Calculated properties

- InNpCl5 in C2/c: r2SCAN+U volume 35 Å³ per atom
- CrMnZn2 in Pm: r2SCAN net moment 0.0 μB per atom